DFT results

We ran DFT-r2SCAN on Cu4MnZr (F-43m, No. 216) and found that its E_form is -0.14 eV per atom.

When CsK2Br3 (Immm) is calculated with DFT-HSE06, the calculated band gap is 5.40 eV.